| Formula | Symmetry | Case | Functional | Result |
|---|---|---|---|---|
| TaNbWMo | F-43m | - | PBEsol+DMFT | maximum long-time d-shell magnetic moment in the paramagnetic phase 0.085 μB; instantaneous d-shell moment (maximum over sites) 1.740 μB; quasiparticle mass renormalization 1.046 |
| AgRhS2 | #166 | - | PBEsol+DMFT | maximum long-time d-shell magnetic moment in the paramagnetic phase 0.000 μB; instantaneous d-shell moment (maximum over sites) 1.161 μB |
| Hf2ZrNbN4 | #99 | - | PBEsol+DMFT | maximum long-time d-shell magnetic moment in the paramagnetic phase 0.120 μB; instantaneous d-shell moment (maximum over sites) 1.603 μB; quasiparticle mass renormalization 1.057 |
| PtNi5 | P-6m2 | -1.5% biaxial strain in the (0001) plane | PBEsol+DMFT | maximum long-time d-shell magnetic moment in the paramagnetic phase 0.419 μB; instantaneous d-shell moment (maximum over sites) 1.049 μB; quasiparticle mass renormalization 2.372 |
| B27 TiSi | - | - | PBEsol+DMFT | maximum long-time d-shell magnetic moment in the paramagnetic phase 0.075 μB; instantaneous d-shell moment (maximum over sites) 1.638 μB; quasiparticle mass renormalization 1.138 |
| half-Heusler MgNiSb | - | - | PBEsol+DMFT | maximum long-time d-shell magnetic moment in the paramagnetic phase 0.057 μB; instantaneous d-shell moment (maximum over sites) 0.903 μB; quasiparticle mass renormalization 1.189 |
| RuCo2Ag | #156 | at 6 GPa | PBEsol+DMFT | maximum long-time d-shell magnetic moment in the paramagnetic phase 1.020 μB; instantaneous d-shell moment (maximum over sites) 1.700 μB; quasiparticle mass renormalization 2.297 |
| Ti2ZrZn3 | #123 | - | PBEsol+DMFT | maximum long-time d-shell magnetic moment in the paramagnetic phase 0.171 μB; instantaneous d-shell moment (maximum over sites) 1.741 μB; quasiparticle mass renormalization 1.199 |
| TaNb2Au3 | #123 | - | PBEsol+DMFT | maximum long-time d-shell magnetic moment in the paramagnetic phase 0.152 μB; instantaneous d-shell moment (maximum over sites) 1.758 μB; quasiparticle mass renormalization 1.091 |
| BaRh2Sn2 | #139 | - | PBEsol+DMFT | maximum long-time d-shell magnetic moment in the paramagnetic phase 0.046 μB; instantaneous d-shell moment (maximum over sites) 1.144 μB; quasiparticle mass renormalization 1.067 |
| Fe5Ir | C2/m | - | PBEsol+DMFT | maximum long-time d-shell magnetic moment in the paramagnetic phase 2.211 μB; instantaneous d-shell moment (maximum over sites) 2.579 μB |
| Ta3Cr | #123 | -2% biaxial strain in the (100) plane | PBEsol+DMFT | maximum long-time d-shell magnetic moment in the paramagnetic phase 0.363 μB; instantaneous d-shell moment (maximum over sites) 1.918 μB; quasiparticle mass renormalization 1.149 |
| NbRu2Al | Fm-3m | +0.5% biaxial strain in the (001) plane | PBEsol+DMFT | maximum long-time d-shell magnetic moment in the paramagnetic phase 0.000 μB; instantaneous d-shell moment (maximum over sites) 1.650 μB |
| MnPtCu2 | I4/mmm | - | PBEsol+DMFT | maximum long-time d-shell magnetic moment in the paramagnetic phase 3.788 μB; instantaneous d-shell moment (maximum over sites) 3.901 μB |
| NbPd2 | #69 | - | PBEsol+DMFT | maximum long-time d-shell magnetic moment in the paramagnetic phase 0.217 μB; instantaneous d-shell moment (maximum over sites) 1.749 μB; quasiparticle mass renormalization 1.154 |
| Hf2CoP | Amm2 | - | PBEsol+DMFT | maximum long-time d-shell magnetic moment in the paramagnetic phase 0.248 μB; instantaneous d-shell moment (maximum over sites) 1.427 μB; quasiparticle mass renormalization 1.210 |